Calculated properties

an unsupported (001) nanosheet comprising 6 cationic layers of orthorhombic Pca21-Hf₀.₅Zr₀.₅O₂ (polar axis c, Hf and Zr in alternate planes, 1×2 cell, with 2 × (OH⁻ added on the positive face and H⁺ added on the negative face), doped with 2 Gd for Hf and 1 O vacancy per 53 Å² cell, dopants in the middle layers) was studied in r2SCAN+rVV10 (remark: not checked against measurements; the doped film is only metastable; sensitive to the arrangement of H; its sign can depend on which middle layer the dopants took), where its E_vac offset change vs. undoped film (P+ face minus P− face) equals 0.20 eV.

an unsupported (001) nanosheet comprising 6 cationic layers of orthorhombic Pca21-ZrO₂ (polar c direction, each 53 Å² 1×2 cell carrying 2 OH⁻ on its positive polar surface and as many H⁺ on its negative one, with 1 Ge in place of Zr in the outermost cation plane on the positive side) was studied in r2SCAN+rVV10 (remark: not checked against measurements; sensitive to the arrangement of H), where its E_vac offset change vs. undoped film (P+ face minus P− face) equals -0.09 eV.

Within r2SCAN on r2SCAN+rVV10 geometries, a free-standing (001) film of 6 cation layers cut from polar orthorhombic (Pca21) HfO2 (polar axis c, 1×2 cell, with 2 × (OH⁻ added on the positive face and H⁺ added on the negative face), doped with 2 In for Hf and 1 O vacancy per 52 Å² cell, dopants in the outermost cation layer at the polarization's negative face) (remark: not checked against measurements; sensitive to the arrangement of H) is found to have an E_vac offset change vs. undoped film (P+ face minus P− face) of -0.07 eV.

Within r2SCAN+rVV10, a free-standing (001) film of 6 cation layers cut from polar orthorhombic (Pca21) Hf0.5Zr0.5O2 (polar axis c, Hf and Zr in alternate planes, 1×2 cell, with 2 × (OH⁻ added on the positive face and H⁺ added on the negative face), doped with 1 Si for Hf per 53 Å² cell, dopants in the middle layers) (remark: not checked against measurements; the doped film is only metastable; sensitive to the arrangement of H; its sign can depend on which middle layer the dopants took) is found to have an E_vac offset change vs. undoped film (P+ face minus P− face) of 1.11 eV.

Within LDA on r2SCAN+rVV10 geometries, an unsupported (001) nanosheet comprising 6 cationic layers of orthorhombic Pca21-ZrO₂ (c-axis polarization, 1×2 cell (53 Å²) containing 1 O vacancy and 2 Al in place of Zr, the dopants in the outermost cation plane on the P− side, with 2 OH⁻ adsorbed on P+ and 2 H⁺ on P−) (remark: not checked against measurements; includes a lasting rearrangement of the host; sensitive to the arrangement of H) is found to have an E_vac offset change vs. undoped film (P+ face minus P− face) of -0.99 eV.

Within r2SCAN on r2SCAN+rVV10 geometries, a free-standing (001) film of 6 cation layers cut from polar orthorhombic (Pca21) HfO2 (polar axis c, 1×2 cell, with 2 × (OH⁻ added on the positive face and H⁺ added on the negative face), doped with 1 Al for Hf and 1 interstitial H per 52 Å² cell, dopants in the outermost cation layer at the polarization's negative face) (remark: not checked against measurements; sensitive to the arrangement of H) is found to have an E_vac offset change vs. undoped film (P+ face minus P− face) of -1.19 eV.

Within r2SCAN on r2SCAN+rVV10 geometries, an unsupported (001) nanosheet comprising 6 cationic layers of orthorhombic Pca21-HfO₂ (polar direction c, 1×2 lateral cell, positive face capped with 2 OH⁻ and negative face with 2 H⁺, 1 Ba atoms on the Hf sublattice and 1 vacant O site per 52 Å² cell, dopants confined to the outermost cation layer of the positive-polarity face) (remark: not checked against measurements; sensitive to the arrangement of H) is found to have an E_vac offset change vs. undoped film (P+ face minus P− face) of 0.22 eV.

an unsupported (001) nanosheet comprising 6 cationic layers of orthorhombic Pca21-HfO₂ (bulk P ∥ c, 1×2 cell, 2 × [OH⁻(ads) on the +P face, H⁺(ads) on the −P face] + 2 La_Hf + 1 V_O per 52 Å² cell, central layers doped) was studied in LDA on r2SCAN+rVV10 geometries (remark: not checked against measurements; the doped film is only metastable; sensitive to the arrangement of H; its sign can depend on which middle layer the dopants took), where its E_vac offset change vs. undoped film (P+ face minus P− face) equals -1.46 eV.